First-principles data

r2SCAN meta-GGA predicts that tetragonal GaMn2W(110) in P4/mmm (8.4 Å film) has a density of states within about 0.2 eV of the Fermi level of 0.649 states/eV per atom, a spin polarisation near the Fermi level of 6.17 % and a largest spin moment on one atom of 3.544 μB.
r²SCAN+SOC predicts that tetragonal BaCaLa(100) in P4/nmm (7.8 Å film) has a density of states within about 0.2 eV of the Fermi level of 1.627 states/eV per atom.
r2SCAN meta-GGA predicts that rhombohedral CoFeNi3(11-20) in R3m (8.6 Å film) has a density of states within about 0.2 eV of the Fermi level of 0.932 states/eV per atom, a spin polarisation near the Fermi level of -69.82 % and a largest spin moment on one atom of 3.245 μB.
LDA+SOC predicts that α-Np(001) (5.9 Å film) has a density of states within about 0.2 eV of the Fermi level of 3.489 states/eV per atom.
HSE06 hybrid DFT gives hexagonal Au3Co2Hf3 in P-62m a density of states within about 0.2 eV of the Fermi level of 0.442 states/eV per atom.
rVV10 gives a 2D form of 1T-NbTe2 (2 layers) a density of states within about 0.2 eV of the Fermi level of 0.684 states/eV per atom.
DFT (PBEsol) predicts that monoclinic PrRuSi2 in P2_1/m has a density of states within about 0.2 eV of the Fermi level of 2.109 states/eV per atom, a spin polarisation near the Fermi level of 78.92 % and a largest spin moment on one atom of 1.936 μB.
r2SCAN meta-GGA predicts that hexagonal NTi3Zn(10-10) in P6_3/mmc (19.6 Å film) has a density of states within about 0.2 eV of the Fermi level of 0.566 states/eV per atom.
DFT (PBEsol) predicts that monoclinic V9W(100) in P2_1/m (14.0 Å film) has a density of states within about 0.2 eV of the Fermi level of 1.401 states/eV per atom.
SOGGA predicts that the (010) surface of Sr2AuCu in P21/m (8.9 Å film) has a density of states within about 0.2 eV of the Fermi level of 0.503 states/eV per atom.
HSE06 hybrid DFT gives tetragonal C2HfTa(110) in P4/nmm (11.3 Å film) (remark: doubtful) a density of states within about 0.2 eV of the Fermi level of 0.204 states/eV per atom.
DFT (PBEsol) gives Zr2VC in P63/mmc a density of states within about 0.2 eV of the Fermi level of 0.994 states/eV per atom, a spin polarisation near the Fermi level of 42.67 % and a largest spin moment on one atom of 1.104 μB.
r2SCAN meta-GGA gives monoclinic Ag3AuBa3(001) in C2/m (15.9 Å film) a density of states within about 0.2 eV of the Fermi level of 0.577 states/eV per atom.
vdW-DF3-opt1 predicts that trigonal Bi2CaZn2 in P-3m1 has a density of states within about 0.2 eV of the Fermi level of 0.078 states/eV per atom.
r2SCAN meta-GGA gives orthorhombic HfTa5W6(001) in Immm (13.7 Å film) a density of states within about 0.2 eV of the Fermi level of 0.918 states/eV per atom.
r2SCAN meta-GGA predicts that Sc5MnCu4 in P4/mmm has a density of states within about 0.2 eV of the Fermi level of 0.813 states/eV per atom, a spin polarisation near the Fermi level of -17.49 % and a largest spin moment on one atom of 3.755 μB.
r2SCAN meta-GGA predicts that tetragonal Al5MnPd4(110) in P4/mmm (4.3 Å film) (remark: doubtful) has a density of states within about 0.2 eV of the Fermi level of 0.452 states/eV per atom and a spin polarisation near the Fermi level of -2.31 %.
r2SCAN meta-GGA gives tetragonal GaIn2Mg5(100) in I4/mmm (6.7 Å film) (remark: doubtful) a density of states within about 0.2 eV of the Fermi level of 0.466 states/eV per atom.
r2SCAN meta-GGA gives TbTlSe2 in R-3m a density of states within about 0.2 eV of the Fermi level of 1.223 states/eV per atom, a mean Fermi velocity of 0.502 10⁵ m/s, a spin polarisation near the Fermi level of -98.91 % and a largest spin moment on one atom of 5.798 μB.
DFT (PBEsol) gives orthorhombic CoSn4(010) in Ccce (23.0 Å film) (remark: doubtful) a density of states within about 0.2 eV of the Fermi level of 0.390 states/eV per atom.
HSE06 hybrid DFT predicts that the (110) surface of Ta5Rh4Pt in P4/mmm (8.0 Å film) has a density of states within about 0.2 eV of the Fermi level of 0.699 states/eV per atom.
mTASK gives a film with its surfaces parallel to the (110) planes of HfInPd2 (about 10 Å thick) a density of states within about 0.2 eV of the Fermi level of 0.429 states/eV per atom.
LDA (VWN) gives a film with its surfaces parallel to the (100) planes of NbPt (about 9 Å thick, with V for the outermost Nb) a density of states within about 0.2 eV of the Fermi level of 1.201 states/eV per atom, a spin polarisation near the Fermi level of -8.65 % and a largest spin moment on one atom of 0.270 μB.
rVV10 predicts that a 2D form of monoclinic Mn2S6Ta in C2/m (1 layer) has a density of states within about 0.2 eV of the Fermi level of 0.404 states/eV per atom, a spin polarisation near the Fermi level of -83.35 % and a largest spin moment on one atom of 2.535 μB.